{"formula": "VB (010) (Cmcm) contact to CaF2 (110) (Fm-3m), coincidence cell 2", "xc": "r2SCAN+rVV10 with HSE06 band edges", "remark": "this method failed a lab check: a barrier's change between two metals on one substrate", "Schottky barrier height for electrons [eV]": 2.11, "Schottky barrier height for holes [eV]": 7.38}